Calculated properties

1. an adlayer of Me-amd on Ru(10-11), 0.93 nm² cell, Me-amd: N,N'-dimethylacetamidinate: rev-vdW-DF2 work function (1.1 per nm²) 3.90 eV, mean Bader charge per adsorbate (1.1 per nm²) -0.61 e, work function (2.2 per nm²) 3.23 eV, mean Bader charge per adsorbate (2.2 per nm²) -0.70 e, work function (3.2 per nm²) 2.78 eV, mean Bader charge per adsorbate (3.2 per nm²) -0.55 e
2. gas-phase dissociative ionization e⁻ + AcOMe → CH3C(O)OCH2⁺ + H + 2 e⁻, parent molecule: methyl acetate: ωB97M-V//ωB97X-D3(BJ) thermochemical threshold energy at 0 K 11.32 eV
3. clean NiSi(010) facet (space group No. 62 in the Pnma setting, shortest lattice vector b), reaction HfCl4 → HfCl3* + Cl* at a full inhibitor layer of butanethiol (bound by BuSH → C4H9S* + H*; 4.4 per nm²), 1.13 nm² supercell, gas pressure 10 Pa: transition-state theory on optB88-vdW//r2SCAN+rVV10 (remark: not checked against measurements; from a constrained structure, not a true saddle; other bonds change too; the product can fall back, so it assumes a further step that takes 1 s; the slab has a lower form; with estimated vibrations) log10 of the net rate per site in s⁻¹, ignoring competing reactions (150 °C) -16.9, log10 of the net rate per site in s⁻¹, ignoring competing reactions (250 °C) -16.2, log10 of the net rate per site in s⁻¹, ignoring competing reactions (350 °C) -15.7
4. zinc blende SiC, Au on the Si site (AuSi), charge q = 0, 2S = 3, n_def = 1×10²⁰ cm⁻³: HSE06 (partly with r2SCAN force constants) + T-matrix and Boltzmann transport (remark: the same calculation in r2SCAN missed its lab check; leaves out scattering by the defect's spin or reorientation; from a small supercell, whose images affect the defect strongly) lattice thermal conductivity at 300 K (free paths limited by boundaries to 20 nm) 31.1 W/(m K), lattice thermal conductivity at 300 K (free paths limited by boundaries to 100 nm) 70.0 W/(m K), lattice thermal conductivity at 300 K (free paths limited by boundaries to 1000 nm) 112 W/(m K)
5. bare TiN(100), reaction AlMe2(OiPr) → C5H12AlO* + H* (by C-H scission, with the H going to the surface's N; AlMe2(OiPr) = isopropoxodimethylaluminium), 1.16 nm² cell: r2SCAN+rVV10 (remark: this method missed its lab check on barriers) activation barrier (from the adsorbed state) 1.40 eV, transition-state energy (relative to the separated reactants) -1.50 eV
6. pseudomorphic Zn on V(100), 3 monolayers: r2SCAN+rVV10 (remark: the slab's magnetism may be an artefact) work function 4.20 eV, shortest distance from the first layer to substrate V 2.66 Å, Bader charge per atom of the first layer -0.36 e, magnitude of the top layer's Hirshfeld spin moment per atom 0.01 μB
7. amorphous 1:3:6 indium-gallium-zinc oxide, Ga atom (bonded to 5 O; 3.85 Å from the defect) at interstitial H (charge +1; as a hydroxyl; nearest metals Zn at 2.4 Å, Zn at 2.5 Å, Zn at 2.5 Å, Zn at 2.6 Å and Ga at 2.8 Å): HSE06 on r2SCAN geometries (remark: such values missed their lab check; a learned potential made the glass; the sign means little, as η is near 1) quadrupole coupling C_Q of ⁷¹Ga -19.2 MHz
8. one W atom on free-standing monolayer h-BN with a single B vacancy, at 2% biaxial tension: HSE06+rVV10 on r2SCAN+rVV10 geometries (remark: not checked against measurements; assumes that the spin changes freely; leaving the opening costs more) barrier to pass through the sheet from where it lands 1.13 eV
9. gas-phase ion-pair formation e⁻ + Hf(NHMe)(OMe)3 → Hf(OMe)3⁺ + NHMe⁻ + e⁻: PBE0-D3(BJ)//ωB97X-D3(BJ) (remark: not checked against measurements) thermochemical threshold energy at 0 K 9.70 eV
10. TaAl3 (I4/mmm, tetragonal), D022 structure, in tension along [110], other stresses relaxed: DFT-r2SCAN volume change (at 15% tensile strain) 10.3 %, volume change (at 17.5% tensile strain) 11.9 %, volume change (at 20% tensile strain) 13.3 %, volume change (at 22.5% tensile strain) 14.1 %
11. amorphous In-Ga oxide (In:Ga = 3:1), Ga atom (bonded to 4 O; 3.32 Å from the defect) at an O vacancy holding two H (charge +2; as one H on metal and a hydroxyl; the missing O was bonded to 1 In and 2 Ga; nearest metals Ga at 1.7 Å, Ga at 2.2 Å, In at 2.4 Å, In at 3.2 Å and Ga at 3.4 Å): LAK on r2SCAN geometries (remark: such values missed their lab check; a learned potential made the glass; includes a lasting rearrangement of the glass) quadrupole coupling C_Q of ⁷¹Ga 15.4 MHz
12. low quartz (SiO2), interstitial H (H_i): r2SCAN with HSE06 band edges highest stable charge 1 e, lowest stable charge -1 e
13. transition state in the aqueous cleavage of the Si-O bond of Si(CH3)3-OSiH3 (a cluster model of a low-k organosilicate) by H2F3⁻, 3 further explicit waters, etchant at 1 mol/L, direct path with no adduct; at this point: Si-F forms, Si-O breaks and 2 H transfers: ωB97M-V/SMD//B3LYP-D4 Si-O Wiberg bond order (bond to the leaving group) 0.44, intrinsic atomic orbital charge on the central Si 1.53 e, intrinsic atomic orbital charge on the leaving O -0.93 e, Si-F Wiberg bond order (forming bond) 0.25
14. 1H-CaAlSi (P-6m2), r2SCAN structure: PBEsol + Boltzmann transport with a constant relaxation time (remark: the same calculation in r2SCAN missed its lab check on Hall coefficients for a constant mean free path; the mean Hall coefficient's sign depends on the scattering that is assumed) ordinary weak-field Hall coefficient at 295 K (negative if electron-like) (field along a) 0.402 ×10⁻¹⁰ m³/C, ordinary weak-field Hall coefficient at 295 K (negative if electron-like) (field along c) -0.266 ×10⁻¹⁰ m³/C, ordinary weak-field Hall coefficient at 295 K (negative if electron-like) (averaged over directions) 0.179 ×10⁻¹⁰ m³/C
15. non-crystalline ZrO2, one H2 molecule, guest in the most stable position of one cell, its centre 2.37 Å from the nearest atom of the empty glass, nearest guest–host pair H–O at 2.31 Å: PBE0-D3(BJ) on r2SCAN+rVV10 geometries (remark: not checked against measurements; a learned potential made the glass; for the intact gas, which may also react with the glass) solution energy (from the free gas, negative if bound) -0.01 eV
16. o-Hf0.5Zr0.5O2(100)/a-SiO2 heterostructure, O atom (bonded to 2 Hf at 2.09 to 2.10 Å and 1 Zr at 2.21 Å; 2.5 Å from the defect's centre; 5.5 Å into the orthorhombic Hf0.5Zr0.5O2 from the interface) at an O vacancy (charge +2; 3.0 Å into the orthorhombic Hf0.5Zr0.5O2 from the interface) in a stack: PBEsol ΔSCF on HSE06 geometries (remark: atoms' shifts narrowly missed their lab check; one small model of the interface; the alloy is an ordered stand-in) core-level O 1s binding-energy shift (relative to the mean line inside the orthorhombic Hf0.5Zr0.5O2 without the defect) 0.43 eV, initial-state part of the O 1s shift (relative to the mean line inside the orthorhombic Hf0.5Zr0.5O2 without the defect) 0.50 eV, final-state (screening) part of the O 1s shift (relative to the mean line inside the orthorhombic Hf0.5Zr0.5O2 without the defect) -0.07 eV